{"formula": "CuLi6N3Ni2", "sg": "P-3m1", "xc": "DFT (r2SCAN)", "frequency of the softest optical mode at the Brillouin-zone center [cm-1]": 102, "highest Γ-point phonon frequency without LO–TO splitting [cm-1]": 923}
{"formula": "Be2Ni", "sg": "I4/mmm", "xc": "DFT (r2SCAN)", "frequency of the softest optical mode at the Brillouin-zone center [cm-1]": 406, "highest Γ-point phonon frequency without LO–TO splitting [cm-1]": 594}
{"formula": "NiPd5Hg4", "sg": "P4/mmm", "xc": "DFT (r2SCAN)", "frequency of the softest optical mode at the Brillouin-zone center [cm-1]": 35, "highest Γ-point phonon frequency without LO–TO splitting [cm-1]": 204}
{"formula": "Mg2S5V3", "sg": "C2/m", "xc": "DFT (r2SCAN)", "frequency of the softest optical mode at the Brillouin-zone center [cm-1]": 87}
{"formula": "Co2Hf3Pd13Ti2", "sg": "P4/mmm", "xc": "DFT (r2SCAN)", "frequency of the softest optical mode at the Brillouin-zone center [cm-1]": 49, "highest Γ-point phonon frequency without LO–TO splitting [cm-1]": 276}